Computed values

[PBEsol] HgZn4STe4 (I-4): lowest optical phonon at the zone centre (negative if imaginary) = 44.36 cm⁻¹
[r2SCAN] Ta2AlC MAX phase: lowest optical phonon at the zone centre (negative if imaginary) = 65.50 cm⁻¹
[PBEsol] Si7C (Cm): lowest optical phonon at the zone centre (negative if imaginary) = 86.57 cm⁻¹
[r2SCAN] Mn3Si2Al (Cmmm), on the lattice of Mn3Ga2Al: lowest optical phonon at the zone centre (negative if imaginary) = 166.1 cm⁻¹
[PBEsol] In2ZrF6 (C2/m), +2% uniaxial strain along [100]: lowest optical phonon at the zone centre (negative if imaginary) = 37.60 cm⁻¹, mean electronic relative permittivity = 3.307, long-wavelength refractive index (mean over directions) = 1.818
[LDA] TiCd2Sn (P4/mmm): lowest optical phonon at the zone centre (negative if imaginary) = 104.5 cm⁻¹
[SG4] Li2Ca2SbBi (P-6m2): lowest optical phonon at the zone centre (negative if imaginary) = -64.29 cm⁻¹
[HSE06] Pt3Rh (Pm-3m), at 2 GPa: lowest optical phonon at the zone centre (negative if imaginary) = 135.9 cm⁻¹
[N12] ZrAlZn (I4mm): lowest optical phonon at the zone centre (negative if imaginary) = 139.4 cm⁻¹
[PBEsol] Tl2SnZn2Te4 (C2/m): lowest optical phonon at the zone centre (negative if imaginary) = 31.24 cm⁻¹
[PET-OMAD-S (machine-learned potential)] BaMgAl3 (I-4m2): lowest optical phonon at the zone centre (negative if imaginary) = 108.3 cm⁻¹
[MACE-MPA-0 (machine-learned potential)] MgLuNO (Pmma): lowest optical phonon at the zone centre (negative if imaginary) = 72.68 cm⁻¹
[EAM (force field)] Ta3Cu (P4/mmm): lowest optical phonon at the zone centre (negative if imaginary) = 100.4 cm⁻¹
[PET-OMAD-S (machine-learned potential)] Ti3Pt3Ge2C (I-4m2): lowest optical phonon at the zone centre (negative if imaginary) = 53.27 cm⁻¹
[r2SCAN] BaNiSn3 (I4mm): lowest optical phonon at the zone centre (negative if imaginary) = 77.30 cm⁻¹
[HISS] NaIn3P2Te2 (P-4m2), -1% biaxial strain in the (001) plane: lowest optical phonon at the zone centre (negative if imaginary) = 28.07 cm⁻¹